{"formula": "clean h-La2O3(0001) surface", "case": "N atom (bonded to 2 C and Si, and to La of the surface) of intact adsorbed SiMe3(NMe2), coverage 0.83 per nm²", "xc": "r²SCAN+rVV10", "r(N-C) [Å]": 1.47, "r(N-Si) [Å]": 1.78, "N(adsorbate)-La(surface) bond distance [Å]": 2.90, "height z (z = 0 at the top heavy atom of the adsorbate-free surface) [Å]": 2.4}
{"formula": "ordered In0.25Al0.75As", "sg": "P-43m, No. 215", "case": "carbon interstitial (C_i), an ordered alloy", "xc": "r²SCAN with HSE06 band edges", "remark": "a charge may not be stable; a lower state may be missing", "(1−/2−) charge transition level above the VBM [eV]": 2.12, "(1−/2−) charge transition level below the CBM [eV]": 0.03}
{"formula": "zinc-blende Ge0.5Si0.5", "case": "gold interstitial (Au_i), ordered model, charge +1, no free-carrier scattering", "xc": "r²SCAN + T-matrix and Boltzmann transport", "remark": "this method missed its lab check on dopants that give free carriers; may not be converged in the phonon mesh; rough, as it's largely extrapolated to long waves; the real, disordered material conducts heat much less well; rough, as an atom is too loosely held to be harmonic", "phonon heat conductivity for 1 × 10²¹ defects per cubic centimeter at 300 K [W/m-K]": 8.69}
{"formula": "ordered Hf0.5Zr0.5O2", "sg": "Pc, No. 7", "case": "aluminum replacing zirconium adjacent to tungsten replacing hafnium (AlZr–WHf), polar orthorhombic phase, Hf and Zr in alternate (001) planes, charge +2, spin 1/2, about C1 symmetry, nucleus: O with 1 W at 1.97 Å and 2 Zr at 2.09 to 2.39 Å, 2.7 Å from the atom with the most spin", "xc": "PBEsol on HSE06 geometries", "isotropic part of the ¹⁷O hyperfine tensor [MHz]": -5.34, "anisotropic ¹⁷O hyperfine coupling constant b (A∥ = a + 2b) [MHz]": -9.86, "oxygen-17 quadrupole coupling constant (QCC) [MHz]": -2.93, "Voronoi spin population of the atom [electrons]": 0.061}
{"formula": "rutile (titanium dioxide)", "case": "fluorine replacing oxygen adjacent to an oxygen vacancy (FO–VO), charge +3, atom: F with 3 Ti at 2.07 to 2.17 Å and 3 O at 2.59 to 2.65 Å, part of the defect", "xc": "PBEsol ΔSCF on r²SCAN geometries", "remark": "such values missed their lab check, which had only other elements", "F 1s core-level binding energy shift relative to substitutional F on the O site in charge state +1 [eV]": 0.10}
{"formula": "adsorbed Rh(acac)3 → adsorbed Rh(CH3C(O)CHC(CH2)O)(acac)2 + adsorbed H on Rh(211) pre-covered by H at 10.1 nm⁻²", "case": "1.78 nm² cell, acac: acetylacetonate", "xc": "RPBE//rev-vdW-DF2", "transition-state energy relative to that on the clean surface, both referenced to the gas phase [eV]": 0.39}
{"formula": "reaction Ru(acac)2(CO)* → Ru(acac)(CO)* + acac* on Ru(10-15)", "case": "acac: acetylacetonate", "xc": "optB88-vdW//rev-vdW-DF2", "remark": "the same calculation in rev-vdW-DF2 missed its lab check; the barrier may be too low, as DFT didn't follow the whole path", "forward barrier Ea,fwd, referenced to the adsorbed reactant [eV]": 0.30}
{"formula": "unsupported single-layer h-BN containing one B monovacancy (V_B) with a single S atom on it", "xc": "HSE06-D3(BJ) on r²SCAN+rVV10 geometries", "remark": "r2SCAN+rVV10 missed the one such barrier measured; partly strain, at r2SCAN+rVV10's lattice constant", "saddle-point energy for passage through the sheet relative to the isolated atom [eV]": -4.15, "saddle-point energy for passage through the sheet, relative to the pristine-sheet adatom [eV]": -3.37}
{"formula": "gas-phase abstraction pathway from Nb(CH3)3Cl2 + CH3 to Nb(CH2)(CH3)2Cl2 + CH4", "xc": "ωB97X-D3(BJ)", "d(C–H) of the new bond in the second product [Å]": 1.10, "Mayer bond order of the new C-H bond in the second product": 1.00, "q(C) (Hirshfeld, second product) [e]": -0.17}
{"formula": "solid Mo(iPr-amd)(C3H7N)Cl3 (C3H7N has SMILES CC(C)[N-2])", "case": "molecular crystal, space group P21/c, 8 formula units per primitive cell, hypothetical packing copied from the W analogue, an ordered model of a disordered crystal", "xc": "r²SCAN-D4//rev-vdW-DF2", "remark": "the same calculation in rev-vdW-DF2 missed its lab check on differences between like compounds", "magnitude of the static lattice energy (vibrations neglected) [kJ/mol]": 119.6, "enthalpy of sublimation at 298 K, estimated as the static sublimation energy minus 2RT [kJ/mol]": 114.6, "van der Waals (D4) contribution to the static-lattice sublimation energy [kJ/mol]": 66.0}
{"formula": "reaction AlH(N(CH3)3)* → AlH* + N(CH3)3* on Al-terminated D023-ZrAl3(110)", "xc": "r²SCAN+rVV10//rev-vdW-DF2", "remark": "this method puts whole depositions too far uphill", "reaction energy for separately adsorbed reactants and products [eV]": -0.12}
{"formula": "oxidative attack of aqueous H2O2, together with NH3, on the Si–Ge bond of the SiGe model cluster SiH3-GeH3", "case": "3 further explicit waters, etchant at 1 mol/L, its parts already together, multistep oxidation", "xc": "ωB97M-V/SMD//B3LYP-D4", "remark": "this method missed its lab check", "Eel(reactant complex) − Eel(separated reactants) [kJ/mol]": -22.4, "relative electronic energy of TS1 (Si–O bond forming, separated reactants = 0) [kJ/mol]": 0.0, "electronic energy of the intermediate (IM, adduct) relative to the separated-reactant asymptote [kJ/mol]": -9.2, "TS2 electronic energy relative to separated reactants (Ge-O forms, Si-Ge breaks, O-O breaks, H transfer) [kJ/mol]": 27.0, "electronic energy of the product complex relative to the isolated reactants [kJ/mol]": -455.3}
{"formula": "oxidative attack of H2O2 on the Si–Si bond of SiF3–SiH2F (a cluster representing silicon) in water", "case": "3 further explicit waters, etchant at 1 mol/L, multistep oxidation", "xc": "LC-ωPBE-D3(BJ)/SMD//B3LYP-D4", "remark": "this method missed its lab check", "ΔG of the product complex vs. separated reactants (25 °C) [kJ/mol]": -557.7}
{"formula": "nitrogen in-diffusion at the ferromagnetic cobalt(0001) surface", "case": "the most weakly bound atom of an adsorbed layer of 4.2 N atoms/nm² (2 per cell), with the others left on the surface, from its most stable site up to 2.15 Å deep to that 2.15 to 4.3 Å deep", "xc": "BEEF-vdW + harmonic transition-state theory on rescaled rev-vdW-DF2 geometries and vibrations", "remark": "not checked against measurements", "log₁₀[k(200 °C)/s⁻¹]": -2.0, "log₁₀[k(300 °C)/s⁻¹]": 0.6, "log₁₀[k(400 °C)/s⁻¹]": 2.5}
{"formula": "α-cristobalite SiO2(101) with 4.9 single silanols per nm²", "case": "band of the N-H stretch of NH bonded to Hf and N (one mode per cell) at the reacting site after the step O-HfCl3* + Me2NNH2 → O-HfCl2(NHNMe2)* + HCl (earlier: HfCl4 binds at O-H and loses Cl as HCl), 1.6 nm² cell", "xc": "DFT (PBEsol)", "remark": "not checked against measurements; the product may have lower forms", "infrared intensity I⊥ (per cell, field perpendicular to the surface plane) [km/mol]": 2.8}
{"formula": "single Mg adatom on the Os(0001) surface", "xc": "transition-state theory on RPBE with r²SCAN+rVV10's prefactor", "remark": "the same calculation in r2SCAN+rVV10 missed its lab check on barriers", "single-path hopping rate in the most favorable direction at 25 °C [s⁻¹]": 8.7e+10}